Calculated properties

CsZn2GeP3 (Ama2) | r2SCAN | magnetic moment 0.0 μB per atom